SOGGA run on GaB2NP2 in P3m1, No. 156 finished: volume = 12 Å³ per atom
r²SCAN run on Ag2PbS3 in Cmc21 finished: volume = 25 Å³ per atom
r²SCAN run on ruthenium bismuth oxide RuBi2O6 in C2/m, No. 12 finished: volume = 13 Å³ per atom
v2-sregTM run on rubidium lithium chromium oxide RbLi2CrO4 in I-42m, No. 121, no spin finished: density of states within about 0.4 eV of the Fermi level = 0.654 states/eV per atom